Task: estimate the r²SCAN+rVV10 result for the reaction Si-H* + Si(NMe2)4 → Si-Si(NMe2)3* + HNMe2 (ligand exchange on a hydrogen-ended surface) on H-saturated Si(100)-2×1 (two H per dimer, one on each Si) (1.18 nm² cell) (remark: the saddle covers only part of the step).
Answer: zero-point correction to the activation barrier (from the adsorbed state) 0.10 eV and zero-point correction to the transition-state energy (relative to the separated reactants) 0.11 eV

Task: estimate the r²SCAN+rVV10 result for the reaction GeH3C4H9(g) → GeH2C4H9* + H* (dissociative adsorption) at the two atoms of one dimer (bare Ge and bare Ge) on hydrogen-passivated (2×1) reconstruction of the germanium (001) surface, outside the reaction site (2.56 nm² cell).
Answer: zero-point correction to the activation barrier (from the adsorbed state) -0.04 eV, zero-point correction to the transition-state energy (relative to the separated reactants) -0.05 eV, zero-point correction to the adsorption energy before reaction -0.01 eV and zero-point correction to the reaction energy (from the separated reactants to the product) 0.01 eV

Q: What does r²SCAN+rVV10 give for the ligand transfer F* + SiHCl(CH3)2 → Cl* + SiHF(CH3)2, which hands Cl to the added Zn atom (originally bonded to 5 F) on ZnF2(110) with one added ZnF2 unit (1.65 nm² cell)?
A: The zero-point correction to the activation barrier (from the adsorbed state) is -0.01 eV, the zero-point correction to the transition-state energy (relative to the separated reactants) is -0.01 eV and the zero-point correction to the adsorption energy before reaction is 0 eV.

Task: estimate the r²SCAN+rVV10 result for the etch step (*N)2SiF2 + HCl(g) → (*N)SiClF2 + *NH (HCl breaking the Si-N back bond; once the site has reacted with 1 HF) on non-crystalline Si3N4 with surface concentrations [NH2] = 4.3 nm⁻² and [NH] = 4.3 nm⁻² (at the Si that starts bonded to F at 1.59, F at 1.61, N at 1.73 and N at 1.75 Å, whose 1.73 Å bond breaks, 1.16 nm² cell) (remark: a proton is already shared or passed in the adsorbed state; one patch of a glass that a learned potential made; one site of one small amorphous model; the surface is metastable, as it has a lower form).
Answer: zero-point correction to the activation barrier (from the adsorbed state) -0.01 eV and zero-point correction to the adsorption energy before reaction 0.15 eV

Task: estimate the r²SCAN+rVV10 result for the reaction Cl* + H* → HCl(g) (recombinative desorption) at two top atoms that face each other across a trough (Ga-Cl and Sb-H) on otherwise adsorbate-free GaSb(110) surface (1.58 nm² cell).
Answer: zero-point correction to the activation barrier -0.08 eV and zero-point correction to the reaction energy (to the separated products) -0.02 eV

Q: What does r²SCAN+rVV10 give for the reaction CBr4(g) → CBr3* + Br* (dissociative adsorption; CBr3 goes to the In atom and Br to the As atom) at two bonded surface atoms (bare In and bare As) on bare InAs(110) surface (1.57 nm² cell) (remark: other bonds change too; the saddle may be that of another motion)?
A: The zero-point correction to the activation barrier (from an intermediate) is -0.01 eV and the zero-point correction to the transition-state energy (relative to the separated reactants) is -0.02 eV.

Task: estimate the r²SCAN+rVV10 result for the etch step (*O)Si(OH)3 + H2O(g) + H2O(g) → *OH + H2O(g) + Si(OH)4(g) (H2O breaking the last Si-O back bond, with a second H2O as the proton's relay; once the site has reacted with 2 H2O) on a-SiO2 (4.1 OH/nm²) (at the Si that starts bonded to O at 1.62, O at 1.63, O at 1.63 and O at 1.63 Å, whose 1.63 Å bond breaks, 1.45 nm² cell) (remark: one patch of a glass that a learned potential made; one site of one small amorphous model; the saddle may be that of another motion; the surface is metastable, as it has a lower form).
Answer: zero-point correction to the activation barrier (from the adsorbed state) 0.02 eV and zero-point correction to the transition-state energy (relative to the separated reactants) 0.24 eV

Task: estimate the r²SCAN+rVV10 result for the reaction WCl5 → WCl4* + Cl* (dissociative adsorption) on bare Pd(111) (1.05 nm² cell) (remark: its electronic state is in doubt; r2SCAN+rVV10's magnetism here may be an artefact).
Answer: zero-point correction to the activation barrier (from the adsorbed state) -0.01 eV, zero-point correction to the transition-state energy (relative to the separated reactants) 0.00 eV, zero-point correction to the adsorption energy before reaction 0.01 eV and zero-point correction to the reaction energy (from the separated reactants to the product) 0.00 eV

Task: estimate the r²SCAN+rVV10 result for the etch step (*Ge)(*Si)(*SiH)GeH + HF(g) → (*Ge)(*SiH)GeHF + *SiH (HF breaking the Ge-Si back bond) on (2×1)-reconstructed Si0.5Ge0.5(100) surface with each dimer atom terminated by one hydrogen atom (at the Ge that starts bonded to H at 1.54, Si at 2.40, Si at 2.46 and Ge at 2.44 Å, whose 2.40 Å bond breaks, 1.22 nm² cell) (remark: one random arrangement of the alloy).
Answer: zero-point correction to the activation barrier (from the adsorbed state) -0.11 eV, zero-point correction to the transition-state energy (relative to the separated reactants) -0.07 eV, zero-point correction to the adsorption energy before reaction 0.04 eV and zero-point correction to the reaction energy (from the separated reactants to the product) 0.01 eV

Q: What does r²SCAN+rVV10 give for the reaction O-H* + SiI4 → O-SiI3* + HI (first ligand exchange) on hydroxylated m-HfO2(-111) (2.3 terminal OH nm⁻², 2.3 bridging OH nm⁻²) (1.31 nm² cell) (remark: the reference surface relaxed to a lower form; the saddle may be that of another motion; the surface rearranged as it relaxed)?
A: The zero-point correction to the activation barrier (from an intermediate) is -0.14 eV and the zero-point correction to the transition-state energy (relative to the separated reactants) is 0.01 eV.

Task: estimate the r²SCAN+rVV10 result for the etch step *Ga + *NH2 + HF(g) + H2O(g) → *Ga-F + H2O(g) + NH3(g) (HF turning NH2 into NH3, with H2O as the proton's relay) on GaN(10-10), with one NH2 on each top Ga and one H on each top N (0.99 nm² cell).
Answer: zero-point correction to the activation barrier (from an intermediate) 0.02 eV, zero-point correction to the transition-state energy (relative to the separated reactants) 0.27 eV, zero-point correction to the co-adsorption energy of both molecules before reaction 0.17 eV and zero-point correction to the reaction energy (from the separated reactants to the separated products) 0.03 eV

Q: What does r²SCAN+rVV10 give for the etch step *TiF2 + *F → TiF3(g) (the Ti is an adatom, and takes F from the terrace) on Ti(0001) with 7.6 F/nm² on the terrace (1.19 nm² cell) (remark: r2SCAN+rVV10's magnetism here may be an artefact)?
A: The zero-point correction to the activation barrier is -0.04 eV.

Q: What does r²SCAN+rVV10 give for the etch step *Y + *OH + HCl(g) + H2O(g) → *Y-Cl + H2O(g) + H2O(g) (HCl turning OH into H2O, with H2O as the proton's relay) on hydroxylated bixbyite Y2O3(111), with 3.1 bridging OH per nm² (1.94 nm² cell)?
A: The zero-point correction to the activation barrier (from the adsorbed state) is -0.09 eV, the zero-point correction to the transition-state energy (relative to the separated reactants) is 0.07 eV, the zero-point correction to the co-adsorption energy of both molecules before reaction is 0.16 eV and the zero-point correction to the reaction energy (from the separated reactants to the separated products) is 0.08 eV.

Task: estimate the r²SCAN+rVV10 result for the ligand transfer F* + CCl4 → Cl* + CFCl3, which hands Cl to a top Al atom (originally bonded to 5 F) on five-coordinate site of α-AlF3(01-12) (1.92 nm² cell) (remark: the saddle may be that of another motion).
Answer: zero-point correction to the activation barrier (from the adsorbed state) 0.00 eV and zero-point correction to the transition-state energy (relative to the separated reactants) 0.02 eV

Task: estimate the r²SCAN+rVV10 result for the reaction SiHCl3(g) + H* → SiHCl2* + HCl(g) (exchange with a surface group; the molecule's Si atom gives one of its own H atoms to the leaving group, and takes the surface's) at a surface Sn atom next to Ge on Ge(001)-(2×1)-H surface (2.56 nm² cell).
Answer: zero-point correction to the activation barrier (from an intermediate) -0.09 eV, zero-point correction to the transition-state energy (relative to the separated reactants) -0.04 eV, zero-point correction to the adsorption energy before reaction 0.01 eV and zero-point correction to the reaction energy (from the separated reactants to the separated products) -0.03 eV

Q: What does r²SCAN+rVV10 give for the reaction O-H* + AlMe3 → O-AlMe2* + CH4 (first ligand exchange) on hydroxylated rutile SnO2(110), with 4.7 terminal OH and 4.7 bridging OH per nm² (1.29 nm² cell) (remark: other bonds change too; sensitive to the slab's thickness)?
A: The zero-point correction to the activation barrier (from the adsorbed state) is -0.10 eV, the zero-point correction to the transition-state energy (relative to the separated reactants) is 0.01 eV, the zero-point correction to the adsorption energy before reaction is 0.10 eV and the zero-point correction to the reaction energy (from the separated reactants to the separated products) is 0.07 eV.

Task: estimate the r²SCAN+rVV10 result for the reaction BH3(g) → BH2* + H* (dissociative adsorption) at the two atoms of one dimer (bare Si and bare Si) on 3C-SiC(001)-2×1 with H on all other surface sites (1.52 nm² cell).
Answer: zero-point correction to the activation barrier (from the adsorbed state) -0.02 eV, zero-point correction to the transition-state energy (relative to the separated reactants) 0.06 eV, zero-point correction to the adsorption energy before reaction 0.09 eV and zero-point correction to the reaction energy (from the separated reactants to the product) 0.13 eV

Q: What does r²SCAN+rVV10 give for the reaction H2(g) + CH3* → H* + CH4(g) (exchange with a surface group; the molecule's H atom bonds to the surface group's C atom, and the rest of the molecule stays on the surface) at a surface In atom on otherwise clean InP(111)A-2x2 (a neighbouring P bears H, 1.80 nm² cell)?
A: The zero-point correction to the activation barrier (from the adsorbed state) is 0.01 eV, the zero-point correction to the transition-state energy (relative to the separated reactants) is 0.06 eV, the zero-point correction to the adsorption energy before reaction is 0.06 eV and the zero-point correction to the reaction energy (from the separated reactants to the separated products) is 0.15 eV.

Task: estimate the r²SCAN+rVV10 result for the reaction PH3(g) → PH2* + H* (dissociative adsorption; PH2 goes to the Al atom and H to the Sb atom) at two bonded surface atoms (bare Al and bare Sb) on clean AlSb(110) (1.61 nm² cell).
Answer: zero-point correction to the activation barrier (from the adsorbed state) -0.12 eV, zero-point correction to the transition-state energy (relative to the separated reactants) -0.04 eV, zero-point correction to the adsorption energy before reaction 0.08 eV and zero-point correction to the reaction energy (from the separated reactants to the product) -0.01 eV

Task: estimate the r²SCAN+rVV10 result for the etch step *TiF + *O + HF(g) + H2O(g) → *TiF-F + *O-H + H2O(g) (HF splitting its H-F bond over TiF and O, with H2O as the proton's relay) on F-terminated rutile TiO2(110) with terminal and bridging fluorine densities of 5.2 and 5.2 nm⁻², respectively (1.15 nm² cell) (remark: sensitive to the slab's thickness; the saddle covers only a later part of the step; the surface is metastable, as it has a lower form).
Answer: zero-point correction to the activation barrier (from the adsorbed state) -0.01 eV and zero-point correction to the transition-state energy (relative to the separated reactants) 0.15 eV

Q: What does r²SCAN+rVV10 give for the reaction H* + H* → H2(g) (recombinative desorption) at two bonded surface atoms (Ga-H and Bi-H) on otherwise clean GaAs(110) (1.35 nm² cell)?
A: The zero-point correction to the activation barrier is -0.04 eV and the zero-point correction to the reaction energy (to the separated products) is -0.07 eV.

Task: estimate the r²SCAN+rVV10 result for the reaction Ga(C2H5)2* → GaC2H5* + H* + C2H4(g) (β-hydride elimination; the group's β H atom goes to a surface Ga atom that is three or more bonds from its site) at two bonded surface atoms (Ga-H and P-Ga(C2H5)2) on otherwise clean GaP(110) (1.25 nm² cell).
Answer: zero-point correction to the activation barrier -0.16 eV and zero-point correction to the reaction energy (to the separated products) -0.20 eV